DFT results

Q: What does HSE06 give for EuPd3S4 [Pm-3n]?
A: The calculated electronic band gap is 0.00 eV.

Task: estimate the HSE06 result for EuSb2F12 [C2].
Answer: calculated electronic band gap 1.37 eV

Q: What does r2SCAN+rVV10 give for CoMn5Se12 [C2/m]?
A: The calculated electronic band gap is 0.00 eV.

Task: estimate the r²SCAN result for La2Pd4Sn3 [Cmce].
Answer: calculated electronic band gap 0.00 eV

Task: estimate the HSE06 result for SmCrS3 [Pnma] (remark: 4f levels left out).
Answer: calculated electronic band gap 1.06 eV

Q: What does r2SCAN+U give for Sr2MgPuO6 [P2_1/c]?
A: The calculated electronic band gap is 1.13 eV.

Task: estimate the HSE06 result for Ba2PdPt4Sn3 [P-4m2].
Answer: calculated electronic band gap 0.00 eV

Task: estimate the HSE06 result for C3H5N7O2 [Cc].
Answer: calculated electronic band gap 4.16 eV